Computed values

When interstitial-type O defect near the interface of an orthorhombic HfO$_2$(100) layer on non-crystalline SiO$_2$ (6.2 Å into the amorphous SiO2 from interface 2, bonded to 2 Si at charge 0, bonded to 2 Si at charge -2) is calculated with TASK (remark: one site in one model; a metastable level in HSE06; the defect moves or rebonds away from this site; its depth differs with its charge; the same calculation in HSE06 missed its lab check), the ε(0/-1) above the valence band of orthorhombic-phase HfO$_2$ is 2.14 eV and the ε(-1/-2) above the valence band of orthorhombic-phase HfO$_2$ is 1.70 eV.